[DFT (r2SCAN)] In dangling bond (backed by two As and two O) with added Cl near the interface of Al2O3 on In-terminated InAs(001), 1.0 Å into the InAs from interface 1, the upper cation-terminated (001) face of InAs against Al2O3 (remark: one site in one model; shallow levels aren't counted; a lower structure may be missing; the passivant also bonds to other atoms; includes a wider rearrangement of the stack): thermodynamically stable charge state for all Fermi levels in the InAs gap = 0.00 e